Computed values

Task: estimate the r2SCAN meta-GGA result for tetragonal Zr₂TiAg [#131].
Answer: density 7.060 g/cm³, mean distance to the nearest neighbour 2.762 Å, lattice constant a 5.424 Å, lattice constant c 5.407 Å and mean distance from the Ag site to its 12 nearest neighbours 3.029 Å

Task: estimate the r2SCAN meta-GGA result for trigonal AuCuAl [#156].
Answer: density 10.89 g/cm³, mean distance to the nearest neighbour 2.584 Å, lattice constant a 4.253 Å, lattice constant c 2.798 Å and mean distance from the Al site to its 11 nearest neighbours 2.769 Å

Task: estimate the r2SCAN+D3(BJ) result for monoclinic Re₂MoS₃Se₂Te [#8].
Answer: density 7.746 g/cm³, mean distance to the nearest neighbour 2.421 Å, lattice constant a 17.65 Å, lattice constant b 3.176 Å, lattice constant c 6.764 Å and β of the conventional cell 106.0 °

Q: What does r2SCAN meta-GGA give for orthorhombic Ba₂Co₃IrAs₄ [#21]?
A: The density is 7.782 g/cm³, the mean distance to the nearest neighbour is 2.524 Å, the lattice constant a is 5.615 Å, the lattice constant b is 12.65 Å, the lattice constant c is 5.669 Å and the mean distance from Ir to its 4 nearest neighbours is 2.417 Å.

Q: What does r2SCAN meta-GGA give for monoclinic SnTaNbS₄O₂ [#8]?
A: The density is 5.139 g/cm³, the mean distance to the nearest neighbour is 2.230 Å, the lattice constant a is 11.52 Å, the lattice constant b is 3.867 Å, the lattice constant c is 8.611 Å and the β of the conventional cell is 111.3 °.

Task: estimate the r2SCAN meta-GGA result for monoclinic NbVB₈ [#12].
Answer: density 4.497 g/cm³, mean distance to the nearest neighbour 1.882 Å, lattice constant a 5.816 Å, lattice constant b 5.736 Å, lattice constant c 5.811 Å and β of the conventional cell 118.7 °

Task: estimate the HSE06 hybrid DFT result for BaSr2PbSb2O [I4mm].
Answer: density 5.951 g/cm³, mean distance to the nearest neighbour 2.822 Å, lattice constant a 4.997 Å, lattice constant c 17.42 Å, mean distance from Sr to its nearest neighbour 2.525 Å and mean distance from Pb to its nearest neighbour 3.075 Å

Q: What does GGA-PBEsol give for triclinic CsYIn₂I₅Br [#1]?
A: The density is 4.256 g/cm³, the mean distance to the nearest neighbour is 3.068 Å, the lattice constant a is 8.279 Å, the lattice constant b is 8.456 Å, the lattice constant c is 8.810 Å and the mean distance from Br to its nearest neighbour is 2.775 Å.

Q: What does r2SCAN meta-GGA give for monoclinic Au₃Sn₆BiSb₂ [#12]?
A: The density is 9.299 g/cm³, the mean distance to the nearest neighbour is 2.888 Å, the lattice constant a is 7.362 Å, the lattice constant b is 12.68 Å, the lattice constant c is 7.146 Å and the β of the conventional cell is 110.0 °.

Q: What does r2SCAN meta-GGA give for triclinic Bi₃SbO₈ [#2]?
A: The density is 8.859 g/cm³, the mean distance to the nearest neighbour is 2.042 Å, the lattice constant a is 5.039 Å, the lattice constant b is 5.556 Å, the lattice constant c is 6.568 Å and the mean distance from Bi to its 4 nearest neighbours is 2.190 Å.

Q: What does r2SCAN meta-GGA give for hexagonal WS₃ [#191]?
A: The density is 4.213 g/cm³, the mean distance to the nearest neighbour is 2.334 Å, the lattice constant a is 9.065 Å, the lattice constant c is 4.654 Å and the mean distance from S to its 2 nearest neighbours is 2.337 Å.

Q: What does r2SCAN meta-GGA give for BaSrS2O6 [R-3]?
A: The density is 3.766 g/cm³, the mean distance to the nearest neighbour is 1.758 Å, the lattice constant a is 5.471 Å, the lattice constant c is 19.65 Å and the mean distance from the S site to its 3 nearest neighbours is 1.530 Å.

Task: estimate the HSE06 hybrid DFT result for cubic ScGaF₆ [#225].
Answer: density 3.196 g/cm³, mean distance to the nearest neighbour 1.904 Å, lattice constant a 7.804 Å and mean distance from the Ga site to its 6 nearest neighbours 1.889 Å

Task: estimate the r2SCAN meta-GGA result for cubic ZrPdCu₄ [#216].
Answer: density 9.286 g/cm³, mean distance to the nearest neighbour 2.557 Å, lattice constant a 6.862 Å and mean distance from the Pd site to its 16 nearest neighbours 2.876 Å

Task: estimate the r2SCAN meta-GGA result for MgGeO3 [C2/m].
Answer: density 4.451 g/cm³, mean distance to the nearest neighbour 1.801 Å, lattice constant a 12.60 Å, lattice constant b 3.030 Å, lattice constant c 5.794 Å and β of the conventional cell 102.0 °
When MgGeO3 (ilmenite, R-3) is measured, the density is 4.97 g/cm³.

Q: What does HSE06 hybrid DFT give for tetragonal ordered GaAs₀.₅Sb₀.₅ [#122]?
A: The density is 5.412 g/cm³, the mean distance to the nearest neighbour is 2.520 Å, the lattice constant a is 5.916 Å, the lattice constant c is 11.79 Å and the mean distance from Ga to its 4 nearest neighbours is 2.561 Å.